{"formula": "hexagonal La2O3", "sg": "P-3m1, no. 164", "case": "Ge at the La position adjacent to an interstitial H atom, charge +1, spin 1/2, about Cs symmetry, nucleus: La with 7 O at 2.34 to 2.68 Å, 3.46 Å from the atom with the most spin, mean of 2 alike", "xc": "DFT-HSE06", "remark": "this charge is never the stable one", "site spin magnetisation (Voronoi-cell integration) [electrons]": 0.005, "integrated d spin density inside the atomic PAW sphere [electrons]": 0.002, "f-electron spin density integrated over the atomic PAW sphere [electrons]": 0.001}
{"formula": "diamond cubic Si", "case": "substitutional Pt dopant adjacent to a substitutional Zn dopant, charge -1, spin 1/2, about Cs symmetry, nucleus: Si with 4 Si at 2.36 Å, 5.99 Å from the atom with the most spin, mean of 2 alike", "xc": "r²SCAN on HSE06 geometries", "remark": "sensitive to the k-mesh", "site spin magnetisation (Voronoi-cell integration) [electrons]": 0.019}
{"formula": "cubic GaAs", "case": "Ga-on-As antisite defect adjacent to a Ga-on-As antisite defect, charge +1, spin 1/2, about Cs symmetry, nucleus: Ga with 2 As at 2.42 Å and 2 Ga at 2.43 to 2.63 Å, 2.63 Å from the atom with the most spin", "xc": "PBEsol on HSE06 geometries", "remark": "the ground state is unsure", "site spin magnetisation (Voronoi-cell integration) [electrons]": 0.004}
{"formula": "monoclinic ZrO2", "sg": "P21/c", "case": "Mg on Zr's site next to Nb on Zr's site, charge -2, spin 1/2, about C1 symmetry, nucleus: O with 1 Nb at 2.01 Å and 2 Zr at 2.09 to 2.14 Å, 2.01 Å from the atom with the most spin", "xc": "r²SCAN on HSE06 geometries", "site spin magnetisation (Voronoi-cell integration) [electrons]": 0.026}
{"formula": "monoclinic HfO2", "case": "Mg at the Hf position adjacent to W at the Hf position, charge -1, spin 1/2, about C1 symmetry, nucleus: Hf with 7 O at 2.04 to 2.24 Å, 3.48 Å from the atom with the most spin", "xc": "r²SCAN on HSE06 geometries", "site spin magnetisation (Voronoi-cell integration) [electrons]": 0.002}
{"formula": "4H-SiC", "sg": "P6_3mc, no. 186", "case": "B at the C position adjacent to a Si-on-C antisite defect, 4H polytype, charge 0, spin 1/2, on the quasi-cubic site of C and the quasi-cubic site of C, about C1 symmetry, nucleus: Si with 3 C at 1.88 to 1.89 Å and 1 B at 1.98 Å, 1.98 Å from the atom with the most spin", "xc": "PBEsol on HSE06 geometries", "site spin magnetisation (Voronoi-cell integration) [electrons]": 0.076}
{"formula": "HfZrO4", "sg": "Pc", "case": "Ta on Hf's site next to Y on Hf's site, polar orthorhombic phase, Hf and Zr in alternate (001) planes, charge +1, spin 1/2, about C1 symmetry, nucleus: Y with 7 O at 2.15 to 2.42 Å, part of the defect, 4.64 Å from the atom with the most spin", "xc": "r²SCAN on HSE06 geometries", "remark": "a lower, rearranged state exists", "site spin magnetisation (Voronoi-cell integration) [electrons]": 0.003}
{"formula": "diamond-cubic Ge", "sg": "Fd-3m, no. 227", "case": "substitutional Pt dopant, at the measured lattice, charge +1, spin 1/2, about C3v symmetry, nucleus: Ge with 1 Pt at 2.41 Å and 3 Ge at 2.44 to 2.48 Å, 2.41 Å from the atom with the most spin, mean of 3 alike", "xc": "PBEsol on HSE06 geometries", "remark": "sensitive to the k-mesh", "site spin magnetisation (Voronoi-cell integration) [electrons]": 0.033}
{"formula": "sapphire (Al2O3)", "case": "C at the Al position adjacent to La at the Al position, charge +2, spin 1/2, about C1 symmetry, nucleus: La with 11 O at 2.14 to 3.05 Å, part of the defect, 2.14 Å from the atom with the most spin", "xc": "DD-PBE0 on HSE06 geometries", "site spin magnetisation (Voronoi-cell integration) [electrons]": 0.042}
{"formula": "α-quartz SiO2", "sg": "P3221", "case": "Ge on Si's site next to Hf on Si's site, charge -1, spin 1/2, about C1 symmetry, nucleus: Hf with 5 O at 1.92 to 2.55 Å, part of the defect, 3.14 Å from the atom with the most spin", "xc": "PBEsol on HSE06 geometries", "remark": "a lower, rearranged state exists", "site spin magnetisation (Voronoi-cell integration) [electrons]": 0.004}
{"formula": "wurtzite GaN", "sg": "P6_3mc, no. 186", "case": "Hg at the Ga position, charge 0, spin 1/2, about Cs symmetry, nucleus: Hg with 4 N at 2.17 to 2.32 Å, part of the defect, 2.32 Å from the atom with the most spin", "xc": "r²SCAN on HSE06 geometries", "site spin magnetisation (Voronoi-cell integration) [electrons]": 0.072}
{"formula": "C-type Y2O3", "case": "Zr at the Y position adjacent to an interstitial H atom, charge -1, spin 1/2, on the Y site with 6 O at a mean 2.28 Å, about C1 symmetry, nucleus: Zr with 6 O at 2.15 to 2.26 Å, part of the defect and with the most spin", "xc": "r²SCAN on HSE06 geometries", "site spin magnetisation (Voronoi-cell integration) [electrons]": 0.412}
{"formula": "beta-Si3N4", "case": "Os at the Si position, charge -1, spin 1/2, about Cs symmetry, nucleus: Si with 4 N at 1.66 to 1.75 Å, 3.09 Å from the atom with the most spin, mean of 2 alike", "xc": "DD-PBE0 on HSE06 geometries", "site spin magnetisation (Voronoi-cell integration) [electrons]": 0.016}
{"formula": "Si2N2O", "sg": "Cmc2_1, no. 36", "case": "Sc at the Si position, charge 0, spin 1/2, about C1 symmetry, nucleus: Si with 1 O at 1.62 Å and 3 N at 1.71 to 1.75 Å, 1.75 Å from the atom with the most spin", "xc": "PBEsol on HSE06 geometries", "site spin magnetisation (Voronoi-cell integration) [electrons]": 0.001}